| Crystal | Space group | Case | Theory | V/N [Å3/atom] |
|---|---|---|---|---|
| InGaTe₂ | R-3m, No. 166 | - | PET-MAD-S 1.6 (machine-learned potential) | 28 |
| Ge₇STe₆ | R-3m, No. 166 | - | DFT-PBEsol | 25 |
| RbMg₄Sb₃ | P4/mmm, No. 123 | at 2 GPa | WC | 29 |
| NbW₃S₈ | R-3m, No. 166 | - | DFT (LDA) | 17 |
| Ca₂AgInSe₄ | I-42m, No. 121 | - | DFT (r2SCAN) | 32 |
| Sc₃CoAl₃SiGe | P-6, No. 174 | - | DFT (r2SCAN) | 17 |
| CsSrP | P4/nmm, No. 129 | - | PET-OMat-S+D3(BJ) (machine-learned potential) | 38 |
| Sc₂IrGa | Fm-3m, No. 225 | - | DFT-PBEsol | 17 |
| Pb2ZnSeTe2 | I-4m2 | - | HISS | 38 |
| CrIr5 | P-62m | - | SevenNet-l3i5 (machine-learned potential) | 14 |
| TaCu₃Al₂ | P4/mmm, No. 123 | - | DFT (LDA) | 13 |
| TlGaSSe | P6₃mc, No. 186 | +2.4% biaxial strain in the (0001) plane | PET-MAD-S 1.6+D3(BJ) (machine-learned potential) | 27 |